crystal	symmetry	system	functional	remark	result
MoTaN$_{2}$	P6$_{3}$/mmc, no. 194	-1.5% equibiaxial strain in (10-10)	MACE-MPA-0 (machine-learned potential)	-	elastic strain energy 10.26 meV/atom; mean in-plane stress (negative in compression) -10.43 GPa
Ge$_{2}$Sb$_{2}$S$_{5}$	Cm, no. 8	-2% equibiaxial strain in (001)	MACE-MPA-0 (machine-learned potential)	-	elastic strain energy 3.921 meV/atom; mean in-plane stress (negative in compression) -1.234 GPa
B$_{2}$NP	R3m, no. 160	-1.6% equibiaxial strain in (0001)	LDA	-	elastic strain energy 7.745 meV/atom; mean in-plane stress (negative in compression) -9.015 GPa
ordered Sn$_{0.4}$Si$_{0.6}$	Cm, no. 8	(001) plane strained biaxially by +2%, remaining dimensions unchanged	LDA	-	elastic strain energy 9.707 meV/atom; mean in-plane stress (negative in compression) 2.954 GPa
4H-Au	P63/mmc	+1.5% uniaxial strain along [0001]	EAM (force field)	-	elastic strain energy 1.308 meV/atom; σ (uniaxial, tension positive) 1.637 GPa
BiSbTe$_{3}$	P3m1, no. 156	+4.5% uniaxial strain parallel to [11-20]	MACE-MPA-0+D3(BJ) (machine-learned potential)	-	elastic strain energy 7.093 meV/atom; σ (uniaxial, tension positive) 1.521 GPa
Ge$_{2}$SbGaTe$_{5}$	P3m1, no. 156	-4.5% equibiaxial strain in (0001)	rev-vdW-DF2	-	elastic strain energy 28.57 meV/atom; mean in-plane stress (negative in compression) -3.762 GPa
YSi$_{2}$TaO$_{8}$	I-4m2, no. 119	+1.5% shear deformation between [001] and [110]	SevenNet-0 (machine-learned potential)	-	elastic strain energy 0.593 meV/atom; tangential stress 1.125 GPa
Ga6P5As	P3m1	+1% biaxial strain in the (0001) plane	GGA-PBE	-	elastic strain energy 2.300 meV/atom; mean in-plane stress (negative in compression) 1.714 GPa
SnGe2SiO8	Pmmm	-2% uniaxial strain along [010]	MACE-MPA-0+D3(BJ) (machine-learned potential)	-	elastic strain energy 5.138 meV/atom; σ (uniaxial, tension positive) -8.498 GPa
ordered Zn$_{0.5}$Cd$_{0.5}$Te	P3m1, no. 156	-2.25% strain along the [11-20] axis, no transverse cell relaxation	PET-OMat-S (machine-learned potential)	-	elastic strain energy 3.118 meV/atom; σ (uniaxial, tension positive) -1.377 GPa
HfGe$_{2}$Si$_{3}$N$_{8}$	C2, no. 5	(001) plane strained biaxially by -3%, remaining dimensions unchanged	GGA-PBEsol	-	elastic strain energy 29.14 meV/atom; mean in-plane stress (negative in compression) -14.94 GPa
Sn$_{3}$CGe$_{2}$	I-4m2, no. 119	+0.75% equibiaxial strain in (001)	MACE-MPA-0 (machine-learned potential)	-	elastic strain energy 0.731 meV/atom; mean in-plane stress (negative in compression) 0.640 GPa
SnHfSe$_{4}$	-	2D sheet, uniaxial Δa/a$_{0}$ = +2%, with a the shortest lattice vector	GGA-PBE	doubtful	elastic strain energy 2.885 meV/atom
ilmenite-type manganese metagermanate	-	+2% strain along the [0001] axis, no transverse cell relaxation	PET-OMat-S (machine-learned potential)	-	elastic strain energy 3.117 meV/atom; σ (uniaxial, tension positive) 4.476 GPa
natrite (sodium carbonate)	-	+1.5% equibiaxial strain in (001)	GGA-PBEsol	-	elastic strain energy 1.804 meV/atom; mean in-plane stress (negative in compression) 1.657 GPa
silicon carbide (SiC)	P6$_{3}$mc, no. 186	+1% equibiaxial strain in (0001)	Tersoff (force field)	-	elastic strain energy 3.753 meV/atom; mean in-plane stress (negative in compression) 5.703 GPa
cadmium chloride (CdCl$_{2}$)	R-3m, no. 166	+0.75% equibiaxial strain in (0001)	LDA	-	elastic strain energy 0.567 meV/atom; mean in-plane stress (negative in compression) 0.517 GPa
YSc2Ga3N6	C2	+1% biaxial strain in the (010) plane	PET-OMat-S+D3(BJ) (machine-learned potential)	-	elastic strain energy 2.758 meV/atom; mean in-plane stress (negative in compression) 3.959 GPa
ZnSiN2	P3m1	+1% uniaxial strain along [0001], other dimensions held	GGA-PBE	-	elastic strain energy 1.137 meV/atom; σ (uniaxial, tension positive) 3.257 GPa
aluminum nitride (AlN)	F-43m, no. 216	+2.25% equibiaxial strain in (111)	GGA-PBE	-	elastic strain energy 15.45 meV/atom; mean in-plane stress (negative in compression) 9.907 GPa
niobium phosphide (NbP)	I4$_{1}$md, no. 109	(100) plane strained biaxially by -2.4%, remaining dimensions unchanged	GGA-PBEsol	-	elastic strain energy 26.62 meV/atom; mean in-plane stress (negative in compression) -11.86 GPa
CaF2-type nickel disilicide	-	+1.8% shear deformation between [001] and [110]	PET-OMat-S (machine-learned potential)	-	elastic strain energy 0.605 meV/atom; tangential stress 0.854 GPa
layered lithium niobite	-	+0.5% equibiaxial strain in (0001)	MACE-MPA-0 (machine-learned potential)	-	elastic strain energy 0.710 meV/atom; mean in-plane stress (negative in compression) 2.268 GPa